DFT-r2SCAN run on Cd(NH3)F2 (R3m) finished: mean atomic volume = 9.8 Å3/atom